Formula, Symmetry, Functional, Result
tetragonal Sc4In, I4/mmm, r2SCAN, ⟨V_Bader⟩(Sc) 20.2 Å³; ⟨V_Bader⟩(In) 32.9 Å³
HfTiCu4Al2, P4/mmm, r2SCAN, ⟨V_Bader⟩(Hf) 13.6 Å³; ⟨V_Bader⟩(Ti) 10.2 Å³; ⟨V_Bader⟩(Cu) 17.1 Å³; ⟨V_Bader⟩(Al) 9.8 Å³
monoclinic BaTcBr6, C2/m, r2SCAN+rVV10, ⟨V_Bader⟩(Ba) 28.8 Å³; ⟨V_Bader⟩(Tc) 13.7 Å³; ⟨V_Bader⟩(Br) 33.8 Å³
monoclinic HfBr4, P2/c, r2SCAN+rVV10, ⟨V_Bader⟩(Hf) 12.8 Å³; ⟨V_Bader⟩(Br) 36.4 Å³
Ba2IrF8, C2/m, r2SCAN, ⟨V_Bader⟩(Ba) 24.6 Å³; ⟨V_Bader⟩(Ir) 12.4 Å³; ⟨V_Bader⟩(F) 16.2 Å³
monoclinic C16H14Cl2N2O2, P21/c, r2SCAN+rVV10, ⟨V_Bader⟩(C) 9.6 Å³; ⟨V_Bader⟩(H) 5.8 Å³; ⟨V_Bader⟩(O) 17.0 Å³; ⟨V_Bader⟩(N) 13.6 Å³; ⟨V_Bader⟩(Cl) 29.1 Å³
TlEu(CO3)2, C2/c, r2SCAN, ⟨V_Bader⟩(Tl) 28.3 Å³; ⟨V_Bader⟩(Eu) 15.1 Å³; ⟨V_Bader⟩(C) 3.1 Å³; ⟨V_Bader⟩(O) 15.1 Å³
orthorhombic Zn5GaAl2, Immm, r2SCAN, ⟨V_Bader⟩(Zn) 16.1 Å³; ⟨V_Bader⟩(Ga) 19.9 Å³; ⟨V_Bader⟩(Al) 13.1 Å³
tetragonal Ba2Pd4GeSb3, P-4m2, r2SCAN, ⟨V_Bader⟩(Ba) 25.6 Å³; ⟨V_Bader⟩(Pd) 22.0 Å³; ⟨V_Bader⟩(Ge) 20.8 Å³; ⟨V_Bader⟩(Sb) 25.7 Å³
monoclinic YCuGa, C2/m, r2SCAN, ⟨V_Bader⟩(Y) 15.9 Å³; ⟨V_Bader⟩(Cu) 19.2 Å³; ⟨V_Bader⟩(Ga) 21.4 Å³
tetragonal SrAl2Cl8, I41/acd, r2SCAN+rVV10, ⟨V_Bader⟩(Sr) 18.8 Å³; ⟨V_Bader⟩(Al) 4.5 Å³; ⟨V_Bader⟩(Cl) 35.5 Å³
trigonal Sc3Mg2Ag4, P-3m1, r2SCAN, ⟨V_Bader⟩(Sc) 13.5 Å³; ⟨V_Bader⟩(Mg) 7.0 Å³; ⟨V_Bader⟩(Ag) 30.5 Å³
BaFeI4, I4122, r2SCAN+U+rVV10, ⟨V_Bader⟩(Ba) 28.7 Å³; ⟨V_Bader⟩(Fe) 15.8 Å³; ⟨V_Bader⟩(I) 53.9 Å³
orthorhombic LaCoSn3, Cmmm, r2SCAN, ⟨V_Bader⟩(La) 23.8 Å³; ⟨V_Bader⟩(Co) 16.6 Å³; ⟨V_Bader⟩(Sn) 27.5 Å³
MgFeIr6, P4/mmm, r2SCAN, ⟨V_Bader⟩(Mg) 4.6 Å³; ⟨V_Bader⟩(Fe) 8.9 Å³; ⟨V_Bader⟩(Ir) 16.6 Å³
RbSb2Br7, P-1, r2SCAN+rVV10, ⟨V_Bader⟩(Rb) 30.2 Å³; ⟨V_Bader⟩(Sb) 22.4 Å³; ⟨V_Bader⟩(Br) 38.1 Å³
pyrochlore Hg2Nb2O7, -, r2SCAN, ⟨V_Bader⟩(Hg) 18.5 Å³; ⟨V_Bader⟩(Nb) 8.7 Å³; ⟨V_Bader⟩(O) 12.8 Å³
monoclinic MoOF, C2/m, r2SCAN+U+rVV10, ⟨V_Bader⟩(Mo) 13.9 Å³; ⟨V_Bader⟩(O) 12.3 Å³; ⟨V_Bader⟩(F) 11.7 Å³
NaMgNpBr6, P-31c, r2SCAN+U, ⟨V_Bader⟩(Na) 10.4 Å³; ⟨V_Bader⟩(Mg) 6.0 Å³; ⟨V_Bader⟩(Np) 22.4 Å³; ⟨V_Bader⟩(Br) 41.1 Å³
monoclinic K3InCl6, P21/c, r2SCAN+rVV10, ⟨V_Bader⟩(K) 21.2 Å³; ⟨V_Bader⟩(In) 13.4 Å³; ⟨V_Bader⟩(Cl) 32.6 Å³
monoclinic FeV2Se4, C2/m, r2SCAN, ⟨V_Bader⟩(Fe) 11.2 Å³; ⟨V_Bader⟩(V) 10.6 Å³; ⟨V_Bader⟩(Se) 25.7 Å³
triclinic C7H15ClN2O4, P1, r2SCAN+rVV10, ⟨V_Bader⟩(C) 7.8 Å³; ⟨V_Bader⟩(H) 5.6 Å³; ⟨V_Bader⟩(O) 16.9 Å³; ⟨V_Bader⟩(N) 9.9 Å³; ⟨V_Bader⟩(Cl) 5.4 Å³
Fr2NiCl4, I4/mmm, r2SCAN+U+rVV10, ⟨V_Bader⟩(Fr) 40.8 Å³; ⟨V_Bader⟩(Ni) 10.7 Å³; ⟨V_Bader⟩(Cl) 28.9 Å³
monoclinic LiY5Mo2O12, Cm, r2SCAN+U, ⟨V_Bader⟩(Li) 3.0 Å³; ⟨V_Bader⟩(Y) 12.6 Å³; ⟨V_Bader⟩(Mo) 10.1 Å³; ⟨V_Bader⟩(O) 14.2 Å³